| formula | space group | system | functional | density of states N(E) averaged over approximately E$_{F}$ ± 0.2 eV [states/eV per atom] |
|---|---|---|---|---|
| rhombohedral IrPtGe$_{2}$Si$_{2}$ | No. 166 | ε$_{biax}$ = +2.4% in the (0001) plane | LDA | 0.253 |